Computed values

According to HISS, RuPtCoNi2Al3 (R3m) (2 + 2 superlattice) has a DOS within ~0.4 eV of E_F of 0.227 states/eV per atom, a spin polarisation in the vicinity of the Fermi level of 9.26 % and a maximum atom-resolved spin moment of 2.384 μ_B.
At the r²SCAN level, CeSeBr (P4/nmm) shows a DOS within ~0.4 eV of E_F of 0.976 states/eV per atom, a spin polarisation in the vicinity of the Fermi level of 99.92 % and a maximum atom-resolved spin moment of 0.993 μ_B.
According to PBEsol, MgCdTeSe (P4mm) ((2+2) SL) has a DOS within ~0.4 eV of E_F of 0.198 states/eV per atom.
According to LDA, WFeCo4 (F-43m) has a DOS within ~0.4 eV of E_F of 1.411 states/eV per atom, a spin polarisation in the vicinity of the Fermi level of -42.76 % and a maximum atom-resolved spin moment of 2.261 μ_B.
According to r2SCAN+rVV10, Ta4ReWMn2 (Pmm2) has a DOS within ~0.4 eV of E_F of 0.443 states/eV per atom.
At the AM05 level, TaMoCr2C2 (Pm) shows a DOS within ~0.4 eV of E_F of 0.757 states/eV per atom.
According to HSE06, Ca3MgC (Pm-3m) has a DOS within ~0.4 eV of E_F of 0.693 states/eV per atom, a VRH shear modulus G of 17.24 GPa, a VRH-averaged elastic modulus E of 44.95 GPa, an elastic stiffness coefficient c11 of 80.28 GPa, an elastic stiffness coefficient c12 of 17.03 GPa and an elastic stiffness coefficient c44 of 11.21 GPa.
According to MGGAC, Zr2WGe2 (P4/mbm) has a DOS within ~0.4 eV of E_F of 0.320 states/eV per atom.